formula & space group & functional & result \\
\hline
Lu2CrH6 & Fm-3m & r²SCAN & n(Lu 5d) per atom summed over filled states 2.0; centre of gravity of the occupied Lu 5d states with respect to the top of the valence band -3.74 eV; n(Lu 4f) per atom summed over filled states 14; centre of gravity of the occupied Lu 4f states with respect to the top of the valence band -4.62 eV; n(Cr 3d) per atom summed over filled states 5.7; centre of gravity of the occupied Cr 3d states with respect to the top of the valence band -0.93 eV \\
Rb2RuTa3O12 & R-3m & r²SCAN & n(Rb 4p) per atom summed over filled states 6.0; centre of gravity of the occupied Rb 4p states with respect to the top of the valence band -9.61 eV; n(Ru 4d) per atom summed over filled states 5.3; centre of gravity of the occupied Ru 4d states with respect to the top of the valence band -5.53 eV; n(Ta 5d) per atom summed over filled states 2.3; centre of gravity of the occupied Ta 5d states with respect to the top of the valence band -3.92 eV \\
TaNiSe5 & Cmcm & r2SCAN+rVV10 & n(Ni 3d) per atom summed over filled states 8.6; normalized first moment of the occupied Ni 3d projected density of states about E_F -2.48 eV; n(Ta 5d) per atom summed over filled states 3.8; n(Se 4p) per atom summed over filled states 4.3; normalized first moment of the occupied Se 4p projected density of states about E_F -3.18 eV \\
La11Ag9Au4 & Cmmm & r²SCAN & n(Au 5d) per atom summed over filled states 9.5; normalized first moment of the occupied Au 5d projected density of states about E_F -5.28 eV \\
V2MoIn & P4/mmm & r²SCAN & n(In 5p) per atom summed over filled states 2.5; normalized first moment of the occupied In 5p projected density of states about E_F -3.15 eV \\
Bi2SbTe & R-3m & r2SCAN+rVV10 & n(Sb 5p) per atom summed over filled states 3.4; normalized first moment of the occupied Sb 5p projected density of states about E_F -2.92 eV; n(Te 5s) per atom summed over filled states 1.9; normalized first moment of the occupied Te 5s projected density of states about E_F -11.62 eV; n(Te 5p) per atom summed over filled states 4.2; normalized first moment of the occupied Te 5p projected density of states about E_F -3.24 eV \\
SrPb2Sb2 & R-3m & r2SCAN+rVV10 & n(Pb 6s) per atom summed over filled states 1.8; normalized first moment of the occupied Pb 6s projected density of states about E_F -8.67 eV; n(Pb 6p) per atom summed over filled states 2.1; n(Sb 5s) per atom summed over filled states 1.7; normalized first moment of the occupied Sb 5s projected density of states about E_F -9.37 eV; n(Sb 5p) per atom summed over filled states 4.0 \\
PaOCl & R-3m & r2SCAN+rVV10 & n(Pa 6d) per atom summed over filled states 1.7; centre of gravity of the occupied Pa 6d states with respect to the top of the valence band -5.31 eV; n(Pa 5f) per atom summed over filled states 1.8; centre of gravity of the occupied Pa 5f states with respect to the top of the valence band -1.55 eV; n(O 2p) per atom summed over filled states 4.5; centre of gravity of the occupied O 2p states with respect to the top of the valence band -6.59 eV \\
Y6CO2N2 & C2/m & r²SCAN & n(Y 4d) per atom summed over filled states 1.7; normalized first moment of the occupied Y 4d projected density of states about E_F -3.07 eV; n(C 2p) per atom summed over filled states 3.3; normalized first moment of the occupied C 2p projected density of states about E_F -2.31 eV; n(O 2p) per atom summed over filled states 4.9; normalized first moment of the occupied O 2p projected density of states about E_F -5.92 eV \\
Y10Au3As8O10 & I4 & r²SCAN & n(Y 4d) per atom summed over filled states 1.3; normalized first moment of the occupied Y 4d projected density of states about E_F -5.00 eV; n(Au 5d) per atom summed over filled states 9.5; normalized first moment of the occupied Au 5d projected density of states about E_F -5.75 eV; n(As 4s) per atom summed over filled states 1.7; normalized first moment of the occupied As 4s projected density of states about E_F -11.29 eV \\
C16H24CdN8O8 & P-1 & r2SCAN+rVV10 & n(N 2p) per atom summed over filled states 3.7; centre of gravity of the occupied N 2p states with respect to the top of the valence band -5.52 eV; n(H 1s) per atom summed over filled states 0.5; centre of gravity of the occupied H 1s states with respect to the top of the valence band -7.18 eV \\
GdOsB4 & Pbam & r²SCAN & n(Gd 5d) per atom summed over filled states 2.1; normalized first moment of the occupied Gd 5d projected density of states about E_F -4.52 eV; n(Gd 4f) per atom summed over filled states 7.1; normalized first moment of the occupied Gd 4f projected density of states about E_F -4.61 eV; n(Os 5d) per atom summed over filled states 6.7; normalized first moment of the occupied Os 5d projected density of states about E_F -3.66 eV \\
AcInO2Se & P21/m & r²SCAN & n(Ac 5f) per atom summed over filled states 0.4; centre of gravity of the occupied Ac 5f states with respect to the top of the valence band -2.33 eV; n(O 2p) per atom summed over filled states 4.8; centre of gravity of the occupied O 2p states with respect to the top of the valence band -2.68 eV; n(Se 4p) per atom summed over filled states 4.6; centre of gravity of the occupied Se 4p states with respect to the top of the valence band -1.04 eV \\
Y2Pd2B2CN & P4mm & r²SCAN & n(C 2p) per atom summed over filled states 3.3; normalized first moment of the occupied C 2p projected density of states about E_F -3.16 eV; n(N 2p) per atom summed over filled states 4.1; normalized first moment of the occupied N 2p projected density of states about E_F -4.98 eV \\
α-NaMnO2 & C2/m & r2SCAN+U & n(Mn 3d) per atom summed over filled states 4.9; centre of gravity of the occupied Mn 3d states with respect to the top of the valence band -3.37 eV; n(O 2p) per atom summed over filled states 5.2; centre of gravity of the occupied O 2p states with respect to the top of the valence band -2.97 eV \\
borcarite Ca4Mg[B4O6(OH)6](CO3)2 & - & r2SCAN+rVV10 & n(O 2p) per atom summed over filled states 5.0; centre of gravity of the occupied O 2p states with respect to the top of the valence band -2.94 eV \\
Pu2RuPt3Si4 & P-4m2 & r²SCAN & n(Pt 5d) per atom summed over filled states 8.8; normalized first moment of the occupied Pt 5d projected density of states about E_F -4.73 eV; n(Si 3p) per atom summed over filled states 2.7; normalized first moment of the occupied Si 3p projected density of states about E_F -4.14 eV \\
Ca8Pd2Al & C2/m & r²SCAN & n(Pd 4d) per atom summed over filled states 9.7; normalized first moment of the occupied Pd 4d projected density of states about E_F -3.00 eV; n(Al 3p) per atom summed over filled states 3.6; normalized first moment of the occupied Al 3p projected density of states about E_F -1.05 eV \\
Sc8Si3AsTe4 & R-3m & r²SCAN & n(Sc 3d) per atom summed over filled states 1.8; normalized first moment of the occupied Sc 3d projected density of states about E_F -2.46 eV; n(Si 3p) per atom summed over filled states 3.4; normalized first moment of the occupied Si 3p projected density of states about E_F -1.91 eV; n(As 4s) per atom summed over filled states 1.6; normalized first moment of the occupied As 4s projected density of states about E_F -11.21 eV \\
BiMg2FeO6 & R3 & r2SCAN+U & n(O 2p) per atom summed over filled states 5.2; centre of gravity of the occupied O 2p states with respect to the top of the valence band -2.24 eV \\
Rb2Cu2ZrSe4 & C2/m & r2SCAN+rVV10 & n(Rb 4p) per atom summed over filled states 6.0; normalized first moment of the occupied Rb 4p projected density of states about E_F -12.04 eV; n(Cu 3d) per atom summed over filled states 9.8; normalized first moment of the occupied Cu 3d projected density of states about E_F -2.40 eV; n(Zr 4d) per atom summed over filled states 2.7; n(Se 4p) per atom summed over filled states 4.9 \\
V3CrCo12 & P4/mmm & r²SCAN & n(V 3d) per atom summed over filled states 3.9; normalized first moment of the occupied V 3d projected density of states about E_F -2.85 eV; n(Cr 3d) per atom summed over filled states 5.0; normalized first moment of the occupied Cr 3d projected density of states about E_F -2.95 eV; n(Co 3d) per atom summed over filled states 7.8; normalized first moment of the occupied Co 3d projected density of states about E_F -2.46 eV \\
Sr5La3Mn4W4O24 & P1 & r2SCAN+U & n(La 5d) per atom summed over filled states 1.2; centre of gravity of the occupied La 5d states with respect to the top of the valence band -4.82 eV; n(La 4f) per atom summed over filled states 0.2; centre of gravity of the occupied La 4f states with respect to the top of the valence band -3.78 eV; n(Mn 3d) per atom summed over filled states 5.2; centre of gravity of the occupied Mn 3d states with respect to the top of the valence band -3.19 eV \\
Cs2K3AuP2 & P63/mmc & r2SCAN+rVV10 & n(P 3p) per atom summed over filled states 4.6; centre of gravity of the occupied P 3p states with respect to the top of the valence band -1.22 eV \\
thallium aluminum molybdate & P-3m1 & r²SCAN & n(Mo 4d) per atom summed over filled states 3.4; centre of gravity of the occupied Mo 4d states with respect to the top of the valence band -3.72 eV; n(O 2p) per atom summed over filled states 4.8; centre of gravity of the occupied O 2p states with respect to the top of the valence band -2.07 eV \\
LaZrSe3 & C2/m & r2SCAN+rVV10 & n(La 5d) per atom summed over filled states 1.9; n(La 4f) per atom summed over filled states 0.2; normalized first moment of the occupied La 4f projected density of states about E_F -2.61 eV; n(Zr 4d) per atom summed over filled states 2.8; n(Se 4p) per atom summed over filled states 4.5; normalized first moment of the occupied Se 4p projected density of states about E_F -3.59 eV \\
YSc2Ni9 & R-3m & r²SCAN & n(Y 4d) per atom summed over filled states 2.3; normalized first moment of the occupied Y 4d projected density of states about E_F -2.86 eV; n(Sc 3d) per atom summed over filled states 1.9; normalized first moment of the occupied Sc 3d projected density of states about E_F -2.39 eV; n(Ni 3d) per atom summed over filled states 8.9; normalized first moment of the occupied Ni 3d projected density of states about E_F -2.05 eV \\
KCuAlF6 & Pnma & r2SCAN+U & n(K 3p) per atom summed over filled states 6.0; centre of gravity of the occupied K 3p states with respect to the top of the valence band -10.35 eV; n(Cu 3d) per atom summed over filled states 9.1; centre of gravity of the occupied Cu 3d states with respect to the top of the valence band -2.65 eV; n(Al 3p) per atom summed over filled states 0.5; centre of gravity of the occupied Al 3p states with respect to the top of the valence band -4.31 eV \\
C2H2BNF4 & P21 & r2SCAN+rVV10 & n(N 2p) per atom summed over filled states 3.6; centre of gravity of the occupied N 2p states with respect to the top of the valence band -3.12 eV; n(F 2p) per atom summed over filled states 5.5; centre of gravity of the occupied F 2p states with respect to the top of the valence band -2.26 eV \\
Rb2CuFeCl6 & Fm-3m & r2SCAN+U & n(Cl 3p) per atom summed over filled states 5.6; centre of gravity of the occupied Cl 3p states with respect to the top of the valence band -3.16 eV \\
Rb2CaHf3O8 & R3m & r²SCAN & n(Rb 4p) per atom summed over filled states 6.0; centre of gravity of the occupied Rb 4p states with respect to the top of the valence band -9.20 eV; n(Hf 5d) per atom summed over filled states 1.7; centre of gravity of the occupied Hf 5d states with respect to the top of the valence band -2.55 eV; n(O 2p) per atom summed over filled states 5.1; centre of gravity of the occupied O 2p states with respect to the top of the valence band -1.54 eV \\
C32H16F12N6O4S8Zn & P-1 & r2SCAN+rVV10 & n(N 2p) per atom summed over filled states 3.3; centre of gravity of the occupied N 2p states with respect to the top of the valence band -5.13 eV; n(H 1s) per atom summed over filled states 0.6; centre of gravity of the occupied H 1s states with respect to the top of the valence band -7.66 eV; n(S 3p) per atom summed over filled states 3.8; centre of gravity of the occupied S 3p states with respect to the top of the valence band -4.76 eV \\